Simulation summary

Q: What does PBEsol give for Be2ZnSSe2 (Cmc21)?
A: The formation enthalpy is -0.83 eV/atom.

Task: estimate the AM05 result for Ag2AlGaS4 (I-4).
Answer: formation enthalpy -0.58 eV/atom

Task: estimate the LDA result for SiRu2O6 (P-31m) (remark: doubtful).
Answer: formation enthalpy -1.87 eV/atom

Q: What does AM05 give for In3P2Sb (Cm) (remark: doubtful: it includes the strain energy of another functional's geometry)?
A: The formation enthalpy is -0.13 eV/atom.

Q: What does r2SCAN give for AgGaI4 (I-4)?
A: The formation enthalpy is -0.68 eV/atom.

Q: What does PBEsol give for CoPtFe (Imm2)?
A: The formation enthalpy is -0.07 eV/atom.

Q: What does r2SCAN give for YAgSe2 (P-42_1m)?
A: The formation enthalpy is -1.44 eV/atom.

Task: estimate the r2SCAN result for SrCaTe6 (P-4).
Answer: formation enthalpy -0.85 eV/atom

Q: What does PET-OMat-S (machine-learned potential) give for FeCu4S4 (I-42m)?
A: The formation enthalpy is -0.26 eV/atom.

Q: What does RPA@r2SCAN give for TiSi (P63/mmc)?
A: The formation enthalpy is -0.44 eV/atom.
In the lab, TiSi (Pnma) shows a formation enthalpy of -39.2 kcal/mol, or -0.85 eV/atom (298 K).

Q: What does HSE06 give for InBPSb (Pmm2)?
A: The formation enthalpy is 0.03 eV/atom.

Task: estimate the BLYP result for NaIn2Br3 (Immm).
Answer: formation enthalpy -1.15 eV/atom

Task: estimate the PET-OMAD-S (machine-learned potential) result for TaNbCu2Si4 (P4mm).
Answer: formation enthalpy -0.47 eV/atom

Q: What does RPA@r2SCAN give for copper tantalum nitride (P4/mmm)?
A: The formation enthalpy is -0.32 eV/atom.

Task: estimate the WC result for SrInS2Cl (C2/m) (remark: doubtful: it includes the strain energy of another functional's geometry).
Answer: formation enthalpy -1.35 eV/atom

Q: What does PET-MAD-S 1.6 (machine-learned potential) give for Ca2Mg2AsS2Cl (Imm2)?
A: The formation enthalpy is -1.78 eV/atom.

Q: What does r2SCAN give for In2GaBP3Sb (Amm2)?
A: The formation enthalpy is -0.15 eV/atom.

Task: estimate the LDA result for MgAg2SiSe4 (I-4).
Answer: formation enthalpy -0.48 eV/atom

Q: What does PBEsol give for ZnNiSb (F-43m)?
A: The formation enthalpy is -0.24 eV/atom.

Q: What does PET-OMat-S (machine-learned potential) give for BaSc3Al8 (P3m1)?
A: The formation enthalpy is -0.33 eV/atom.

Task: estimate the WC result for MgGeP2O8 (C2/m) (remark: doubtful: it includes the strain energy of another functional's geometry).
Answer: formation enthalpy -2.17 eV/atom

Q: What does PBEsol give for cuprous aluminate (I-42d)?
A: The formation enthalpy is -1.89 eV/atom.

Task: estimate the r2SCAN result for Ag2GeSe2Te (Imm2).
Answer: formation enthalpy -0.19 eV/atom

Q: What does PBEsol give for BaIn2P2 (P6_3/mmc)?
A: The formation enthalpy is -0.61 eV/atom.

Q: What does r2SCAN+rVV10 give for ZrTiSe3Te (P3m1)?
A: The formation enthalpy is -1.32 eV/atom.

Task: estimate the MACE-MPA-0+D3(BJ) (machine-learned potential) result for silver aluminate (P3m1).
Answer: formation enthalpy -2.07 eV/atom

Q: What does SevenNet-l3i5 (machine-learned potential) give for Sn3InO (Pm-3m)?
A: The formation enthalpy is -0.21 eV/atom.

Q: What does PET-OMat-S (machine-learned potential) give for LuAu2In (Fm-3m)?
A: The formation enthalpy is -0.68 eV/atom.

Task: estimate the MS-B86bl result for Ga5PBi2Sb2 (R3m) (remark: doubtful: it includes the strain energy of another functional's geometry).
Answer: formation enthalpy -0.05 eV/atom

Q: What does HSE06 give for thallium hexafluorophosphate (R-3m)?
A: The formation enthalpy is -2.65 eV/atom.

Q: What does PBEsol give for strontium hexafluorotitanate (R-3m)?
A: The formation enthalpy is -3.62 eV/atom.

Task: estimate the r2SCAN result for BePbS2 (C2/m) (remark: doubtful: it relaxed to a cell whose proportions differ from the given one's by over 8%).
Answer: formation enthalpy -0.61 eV/atom